r2SCAN+rVV10 run on barium bromate (Fdd2), (110) surface plane finished: χ (semilocal DFT) = 2.36 eV, semi-local DFT ionization potential (IP) = 7.26 eV